Q: What does rVV10 give for Pd2SeS3 (P-3m1)?
A: The volume per atom is 19.0 Å^3/atom.